PBEsol predicts that the (11-20) surface of GdLaO3 in P3m1 (3.8 Å film) has a mean distance to the nearest neighbour of 2.174 Å, a distance between the film's outermost nuclei of 2.300 Å and a shortest distance between two atoms of 2.135 Å. PBE+D3(BJ) gives orthorhombic ordered Cd0.25Zn0.75Se0.5S0.25Te0.25 in Cmm2, No. 35 a formation energy of -0.61 eV per atom.